Calculated properties

tetragonal Ba$_{2}$As in I4/mmm, (100) facet, 9.8 Å thick | HSEsol | density of states within about 0.2 eV of the Fermi energy 0.556 states/eV per atom
monoclinic Ir$_{3}$Zn$_{7}$ in C2/m, (100) facet, 13.3 Å thick | r²SCAN+SOC | density of states within about 0.2 eV of the Fermi energy 0.312 states/eV per atom
NbW2Ge2Si4 in I4mm | PBEsol | density of states within about 0.2 eV of the Fermi energy 0.231 states/eV per atom | G$_{VRH}$ 165.2 GPa | polycrystalline Young's modulus (Hill) 389.4 GPa | elastic tensor component C$_{11}$ 346.1 GPa | elastic tensor component C$_{12}$ 144.5 GPa | elastic tensor component C$_{13}$ 96.88 GPa
monoclinic Sr$_{2}$Ir$_{2}$Si in C2/c, (100) facet, 9.6 Å thick | v2-sregTM | density of states within about 0.2 eV of the Fermi energy 0.725 states/eV per atom
Pd2Zn3Al2 in C2/m, (001) surface, 12.6 Å film | PBEsol | density of states within about 0.2 eV of the Fermi energy 0.375 states/eV per atom
NbIr3 in Pm-3m | r²SCAN+SOC | density of states within about 0.2 eV of the Fermi energy 0.355 states/eV per atom | average v$_{F}$ 6.114 10⁵ m/s
tetragonal TaFe$_{2}$Pt in I$\bar{4}$m2 | TASK | density of states within about 0.2 eV of the Fermi energy 0.600 states/eV per atom | average v$_{F}$ 3.694 10⁵ m/s | spin polarization near the Fermi level -53.46 % | highest spin magnetic moment among all atomic sites 2.666 Bohr magnetons
orthorhombic Co$_{3}$Si in Cmcm, (010) facet, 7.3 Å thick | PBEsol | density of states within about 0.2 eV of the Fermi energy 1.238 states/eV per atom | spin polarization near the Fermi level -49.64 % | highest spin magnetic moment among all atomic sites 1.799 Bohr magnetons
cubic AuZn in P2$_{1}$3, (001) facet, 7.5 Å thick | r²SCAN+SOC (remark: doubtful) | density of states within about 0.2 eV of the Fermi energy 0.272 states/eV per atom
orthorhombic nickel diselenide, (001) facet, 7.3 Å thick | PBEsol | density of states within about 0.2 eV of the Fermi energy 0.462 states/eV per atom
trigonal MoVC$_{2}$ in P$\bar{3}$m1, (10$\bar{1}$0) facet, 9.9 Å thick | PBEsol | density of states within about 0.2 eV of the Fermi energy 0.599 states/eV per atom
hexagonal TiRhP in P$\bar{6}$2m, (10$\bar{1}$0) facet, 21.5 Å thick | vdW-DF-cx | density of states within about 0.2 eV of the Fermi energy 0.738 states/eV per atom